Computed values

DFT (PBE) gives Au4PbBi [F-43m] a near-Fermi-level density of states (DOS, window half-width ≈ 0.4 eV) of 0.327 states/eV per atom.